CoMoSi4 (R-3m); GGA-PBEsol; formation energy per atom: -0.33 eV/atom
AlInO3 (Cm); LDA (remark: doubtful: it includes the strain energy of another functional's geometry); formation energy per atom: -2.50 eV/atom
Ga2In2P3Sb (Amm2); PET-OMAD-S (machine-learned potential); formation energy per atom: -0.18 eV/atom
SbB5P6 (Amm2); r2SCAN+D3(BJ) (remark: doubtful: it includes the strain energy of another functional's geometry); formation energy per atom: 0.40 eV/atom
WTi2N3 (Immm); LDA (remark: doubtful: it includes the strain energy of another functional's geometry); formation energy per atom: -1.56 eV/atom
La2CoCuSb4 (P-4m2); r2SCAN+rVV10 (remark: doubtful: it includes the strain energy of another functional's geometry); formation energy per atom: -0.76 eV/atom
TiNb2N3 (P-3m1); GGA-PBEsol (remark: doubtful: it includes the strain energy of another functional's geometry); formation energy per atom: -1.45 eV/atom
ordered Si0.125Ge0.875 (Amm2); PET-MAD-S 1.6 (machine-learned potential); formation energy per atom: 0.00 eV/atom